First-principles data

LDA run on Ca-doped polar orthorhombic Hf0.5Zr0.5O2 (Pca2₁) with Ca on 3.12% of cation sites and charge-compensating vacancies on 1.56% of O sites, (111) film at -1% biaxial strain, one quasi-random Zr16Hf15CaO63 cell, uniform polarization reversal through the tetragonal structure (remark: the same calculation in r2SCAN+rVV10 missed its lab check; real films switch at far lower fields) finished: intrinsic coercive field from the path's steepest slope (forward) = 8.8 MV/cm, intrinsic coercive field from the path's steepest slope (backward) = 9.3 MV/cm
LDA run on wz-AlN with Sc on 25% of all cation sites, added plane by plane to adjacent (0001) layers, stress-free, Al36Sc12N48 cell, uniform polarization reversal through the layered hexagonal structure (remark: the same calculation in r2SCAN+rVV10 missed its lab check; real films switch at far lower fields) finished: intrinsic coercive field from the path's steepest slope (forward) = 19.6 MV/cm, intrinsic coercive field from the path's steepest slope (backward) = 19.7 MV/cm